DFT results

According to r²SCAN, polar orthorhombic (Pca21) ZrO2 with Ge on 6.25% of the cation sites ((001) film at 0% biaxial strain, one quasi-random Zr30Ge2O64 cell, single domain, axis 1 the long one and 3 along the polarization as counted from fluorite) (remark: not checked against measurements) has a piezoelectric constant e33 of -1.74 C/m², a piezoelectric constant e31 of -2.49 C/m², a piezoelectric constant e32 of -2.08 C/m², a piezoelectric constant e15 of -0.44 C/m² and a piezoelectric constant e24 of 0.96 C/m².